Simulation summary

PBEsol run on GaSb2Se (C2/m), started as C2/m finished: shortest distance from Ga to another atom = 2.495 Å